OsAlGe in #99 was studied in DFT (r2SCAN), where its ΔHf equals -0.21 eV per atom.
Ca3Ni7Ge2 in #166 was studied in DFT (r2SCAN), where its ΔHf equals -0.29 eV per atom.
Within DFT (r2SCAN), HgMo3Se3 in #176 is found to have a ΔHf of -0.40 eV per atom.
Within DFT (r2SCAN), Li2BeGe in F-43m is found to have a ΔHf of -0.24 eV per atom.
Within DFT (r2SCAN), Ti2Pt6Al7 in R-3 is found to have a ΔHf of -1.01 eV per atom.
Within optB86b-vdW, Ho3InO6 in #146 is found to have a ΔHf of -3.23 eV per atom.
Sr5Cr4O9 in #38 was studied in r²SCAN+U, where its ΔHf equals -2.58 eV per atom.
Within DFT (r2SCAN), Pb3O(OH)2I2 in C2/m is found to have a ΔHf of -1.08 eV per atom.
YPtIn4 in #63 was studied in DFT (r2SCAN), where its ΔHf equals -0.60 eV per atom.
CoTiNbO6 in #146 (spin-unpolarized) was studied in r²SCAN+U, where its ΔHf equals -2.52 eV per atom.
Within DFT (r2SCAN), Eu3Pd2 in #148 is found to have a ΔHf of -0.63 eV per atom.
Within DFT (r2SCAN), SrNi4RhSb3 in #38 is found to have a ΔHf of -0.40 eV per atom.
KPt2B2 in I4/mmm was studied in DFT-PBE, where its ΔHf equals -0.06 eV per atom.
MgPuO2(OH)4·2H2O in P-1 was studied in hybrid DFT (HSE06), where its ΔHf equals -1.53 eV per atom.
Within r²SCAN+rVV10, HfGeF8 in #15 is found to have a ΔHf of -3.31 eV per atom.
iron chromium sulfide in #166 was studied in DFT-PBE, where its ΔHf equals -0.57 eV per atom. Measurements on FeCr2S4 (daubreelite, Fd-3m) find a formation enthalpy of -566.8 kJ/mol (298.15 K).